- monoclinic CdMg2Se3 (Cc), Cl interstitial defect (Cl_i): the study of a defect (r²SCAN+rVV10, against HSE06's band edges) defect's formation energy in mid-gap, under the growth that favours it 2.06 eV, interstitial's formation energy in mid-gap, from its element 0.16 eV
- alpha-YPS (P-1), Sr incorporated on the Y sublattice (Sr_Y): the study of a defect (r²SCAN, against HSE06's band edges, with one trapped carrier's self-interaction removed) defect's formation energy in mid-gap, under the growth that favours it -0.24 eV
- tetragonal silicon(IV) sulfide (I-42d), vanadium incorporated on the Si sublattice: the study of a defect (r²SCAN, against HSE06's band edges) defect's formation energy in mid-gap, under the growth that favours it 0.93 eV
- zinc-blende InP (F-43m), Ni on In's site: the study of a defect (r²SCAN+rVV10, against HSE06's band edges) defect's formation energy in mid-gap, under the growth that favours it 1.89 eV
- tetragonal ordered Mg0.25Hg0.5Cd0.25Te (I-42m), F interstitial defect (F_i): the study of a defect (r²SCAN+rVV10, against HSE06's band edges) defect's formation energy in mid-gap, under the growth that favours it 1.81 eV, interstitial's formation energy in mid-gap, from its element -3.01 eV
- triclinic Sn4Sr4O11 (P1), Zn interstitial defect (Zn_i): the study of a defect (r²SCAN, against HSE06's band edges) defect's formation energy in mid-gap, under the growth that favours it 3.23 eV, interstitial's formation energy in mid-gap, from its element 3.12 eV
- MgHg4Se5 (I-4m2), interstitial Li: the study of a defect (r²SCAN+rVV10, against HSE06's band edges) defect's formation energy in mid-gap, under the growth that favours it -0.21 eV, interstitial's formation energy in mid-gap, from its element -2.09 eV
- rhombohedral gold(III) oxide chloride (R-3), H interstitial defect (H_i): the study of a defect (r²SCAN+rVV10, against HSE06's band edges) defect's formation energy in mid-gap, under the growth that favours it 0.39 eV
- triclinic ZnCaSi3O8 (P-1), H interstitial defect (H_i): the study of a defect (r²SCAN, against HSE06's band edges) defect's formation energy in mid-gap, under the growth that favours it 0.98 eV
- trigonal Hf2CN4 (P-3m1), Pt incorporated on the Hf sublattice (Pt_Hf): the study of a defect (r²SCAN, against HSE06's band edges) defect's formation energy in mid-gap, under the growth that favours it 4.26 eV
- monoclinic InHg2CuSe4 (Cm), N interstitial defect (N_i): the study of a defect (r²SCAN+rVV10, against HSE06's band edges) defect's formation energy in mid-gap, under the growth that favours it 3.70 eV, interstitial's formation energy in mid-gap, from its element 2.67 eV
- HgZn3Se4 (Pmn21), O on Se's site: the study of a defect (r²SCAN+rVV10, against HSE06's band edges) defect's formation energy in mid-gap, under the growth that favours it 0.92 eV, defect's formation energy in mid-gap on its cheapest site, under the growth that favours it 0.92 eV